Computed values

When the reaction PHC(CH3)3* → PC(CH3)3* + H* (decomposition of an adsorbed fragment; the group's H moves to a surface Ge atom that is three or more bonds from its site, and its P atom bonds to a surface Ge atom that is two bonds from its site) at the two atoms of one dimer (Ge-PHC(CH3)3 and Ge-H) on otherwise clean Si(001)-2×1, with its top layer of Ge (2.36 nm² cell) is calculated with r²SCAN+rVV10, the product-state bond length of the newly formed H–Ge bond is 1.54 Å and the product-state bond length of the newly formed P–Ge bond is 2.48 Å.